TiFe2Ir [F-43m] by r2SCAN meta-GGA → interband contribution to ε_2 at 3 eV 20, interband contribution to ε_2 at 5 eV 8.7
Sc5RuIr4 [P4/mmm] by r2SCAN meta-GGA → interband contribution to ε_2 at 0.5 eV 56, interband contribution to ε_2 at 0.75 eV 64, interband contribution to ε_2 at 1 eV 74, interband contribution to ε_2 at 1.25 eV 39, interband contribution to ε_2 at 1.5 eV 24, interband contribution to ε_2 at 2 eV 11
Cs3Sn4Cl12 [Im-3m] by r2SCAN+rVV10 → interband contribution to ε_2 at 3 eV 3.6, interband contribution to ε_2 at 5 eV 1.4
Al1 Au6 Ga2 [C2/m] by r2SCAN meta-GGA → interband contribution to ε_2 at 3 eV 8.0, interband contribution to ε_2 at 5 eV 4.9
Al1 Ga1 Mg4 [Amm2] by r2SCAN meta-GGA → interband contribution to ε_2 at 0.5 eV 108, interband contribution to ε_2 at 0.75 eV 73, interband contribution to ε_2 at 1 eV 58, interband contribution to ε_2 at 1.25 eV 41, interband contribution to ε_2 at 1.5 eV 45, interband contribution to ε_2 at 2 eV 20
Ca1 Ge2 Rh1 [Cmcm] by r2SCAN meta-GGA → interband contribution to ε_2 at 3 eV 7.5, interband contribution to ε_2 at 5 eV 6.7
Au4 Ge4 Y3 [Immm] by r2SCAN meta-GGA → interband contribution to ε_2 at 0.5 eV 37, interband contribution to ε_2 at 0.75 eV 22, interband contribution to ε_2 at 1 eV 22, interband contribution to ε_2 at 1.25 eV 23, interband contribution to ε_2 at 1.5 eV 25, interband contribution to ε_2 at 2 eV 21
CaBi5 [Cmmm] by r2SCAN+rVV10 → interband contribution to ε_2 at 0.5 eV 133, interband contribution to ε_2 at 0.75 eV 101, interband contribution to ε_2 at 1 eV 68, interband contribution to ε_2 at 1.25 eV 45, interband contribution to ε_2 at 1.5 eV 34, interband contribution to ε_2 at 2 eV 28
Cr1 Ga1 Mn1 Pt1 [F-43m] by r2SCAN meta-GGA → interband contribution to ε_2 at 0.5 eV 20, interband contribution to ε_2 at 0.75 eV 10, interband contribution to ε_2 at 1 eV 12, interband contribution to ε_2 at 1.25 eV 10, interband contribution to ε_2 at 1.5 eV 10, interband contribution to ε_2 at 2 eV 15
Au8 Cu2 Ga1 [C2/m] by r2SCAN meta-GGA → interband contribution to ε_2 at 0.5 eV 101, interband contribution to ε_2 at 0.75 eV 55, interband contribution to ε_2 at 1 eV 24, interband contribution to ε_2 at 1.25 eV 15, interband contribution to ε_2 at 1.5 eV 11, interband contribution to ε_2 at 2 eV 7.8
GaSn4 [C2/m] by r2SCAN meta-GGA → interband contribution to ε_2 at 0.5 eV 237, interband contribution to ε_2 at 0.75 eV 143, interband contribution to ε_2 at 1 eV 91, interband contribution to ε_2 at 1.25 eV 60, interband contribution to ε_2 at 1.5 eV 41, interband contribution to ε_2 at 2 eV 21
PuPtH6 [R-3m] by r2SCAN meta-GGA → interband contribution to ε_2 at 3 eV 1.6, interband contribution to ε_2 at 5 eV 5.4
La1 P1 Pt1 [P63/mmc] by r2SCAN meta-GGA → interband contribution to ε_2 at 0.5 eV 26, interband contribution to ε_2 at 0.75 eV 15, interband contribution to ε_2 at 1 eV 9.6, interband contribution to ε_2 at 1.25 eV 18, interband contribution to ε_2 at 1.5 eV 21, interband contribution to ε_2 at 2 eV 13
Na1 O2 Ru1 [C2/m] by r2SCAN meta-GGA → interband contribution to ε_2 at 0.5 eV 12, interband contribution to ε_2 at 0.75 eV 14, interband contribution to ε_2 at 1 eV 8.2, interband contribution to ε_2 at 1.25 eV 5.6, interband contribution to ε_2 at 1.5 eV 4.5, interband contribution to ε_2 at 2 eV 0.27
Al1 Ir1 Zn2 [I4/mmm] by r2SCAN meta-GGA → interband contribution to ε_2 at 3 eV 17, interband contribution to ε_2 at 5 eV 13
Al1 N4 Ta3 [Pm-3m] by r2SCAN meta-GGA → interband contribution to ε_2 at 0.5 eV 69, interband contribution to ε_2 at 0.75 eV 59, interband contribution to ε_2 at 1 eV 35, interband contribution to ε_2 at 1.25 eV 17, interband contribution to ε_2 at 1.5 eV 10, interband contribution to ε_2 at 2 eV 3.8